Mg21Ta10N30 (Cm) / DFT (r2SCAN) / G-modulus 115 GPa / modulus of elasticity 287 GPa
rhombohedral Sc$_{3}$Hf$_{7}$C$_{9}$ (R$\bar{3}$m) / DFT (r2SCAN) / G-modulus 151 GPa / modulus of elasticity 362 GPa